According to r2SCAN, trigonal Li3Ag9Te2 [#147] has a formation enthalpy of -0.35 eV atom⁻¹. According to HSE06, Cu4NiAl3S8 [P-4] has a calculated band gap Eg of 0.89 eV. According to r2SCAN, orthorhombic BaLa4Au4 [#71] has a mass density of 8.66 g/cm^3, an energy above the lowest-energy combination of other phases of 46 meV atom⁻¹, a cohesive energy of the solid of 4.25 eV atom⁻¹ and a density of states at the Fermi level of 0.85 per eV per atom. At the PBEsol level, monoclinic In7HfV7O28(CO4) [#8] shows a formation enthalpy of -2.09 eV atom⁻¹.